DFT results

compound & symmetry & theory & remark & energy of mixing from Sr3SnO and Sr3GeO in the Pm-3m structure [meV/atom] \\
\hline
Sr$_6$SnGeO$_2$ & No. 225 & MS-PBEl & doubtful: the cell and its end members may not have kept one structure & 4.298 \\